Compound  Space group  System  Theory  Remark  Surface energy γ [J m-2]
cubic ordered LaGa0.125Al0.875O3  Pm-3m  (110) face  DFT-r2SCAN  -  1.96
orthorhombic Zr3GaC  Cmcm  (130) face  DFT-PBEsol  -  1.94
SrGa4  I4/mmm  (101) surface  DFT-r2SCAN  -  0.81
chalcopyrite CdSnAs2  I-42d  (110) surface  r²SCAN+rVV10  -  0.68
tetragonal Ca2Ge7O16  P-4b2  (110) face  DFT-r2SCAN  -  1.15
tetragonal Pd4Cu3Si  I4/mmm  (100) face  DFT-r2SCAN  -  1.53
Ca2GeO4  Pnma  (011) surface  DFT-r2SCAN  -  1.17
Nb4N5  I4/m  (100) surface  DFT-r2SCAN  -  1.73
LiGe3AsTe5  R3m  (10-14) surface  r²SCAN+rVV10  may be polar  0.43
orthorhombic MgZr8  Cmcm  (131) face  DFT-r2SCAN  -  1.80
rhombohedral BaCa6O(PO4)4  R-3m  (11-26) face  DFT-r2SCAN  -  0.93
trigonal Ti6CO2  P-31m  (21-31) face  DFT-r2SCAN  -  2.08
Nb5Mo  C2/m  (11-1) surface  DFT-r2SCAN  -  2.64
Pd2Ag  I4/mmm  (101) surface  DFT-r2SCAN  -  1.50
monoclinic ordered CdSnSb0.5P1.5  C2  (40-1) face  r²SCAN+rVV10  -  0.73
orthorhombic CsSbTeO6  Imma  (031) face  DFT-r2SCAN  may be polar  1.27